With r²SCAN+rVV10, we obtain for a freestanding sheet of WTe₂ an ionization potential of 4.9 eV.
Calculations on a freestanding sheet of ordered InSbS₁.₅Te₁.₅ with PBE (remark: doubtful) yield an ionization potential of 4.8 eV.
Calculations on a sheet of HfZr2S6 (+0.75% uniaxial strain in its plane, at right angles to a shortest lattice vector) with PBEsol yield an ionization potential of 6.3 eV.
Calculations on a freestanding sheet of GeSc₂Se₄ (+0.75% equibiaxial in-plane strain) with r²SCAN+rVV10 (remark: doubtful) yield an ionization potential of 5.2 eV.
With PBEsol, we obtain for a freestanding sheet of ZrSSe (remark: doubtful) an ionization potential of 5.7 eV.
With PBEsol+D3, we obtain for a freestanding sheet of As₂Se₃ (in the unit cell of As₂S₃) an ionization potential of 4.9 eV.
With PBEsol, we obtain for a freestanding sheet of ordered Hf₀.₅Zr₀.₅PI₀.₅Cl₀.₅ an ionization potential of 5.6 eV.
Calculations on a freestanding sheet of MoSTe with PBEsol (remark: doubtful) yield an ionization potential of 4.5 eV.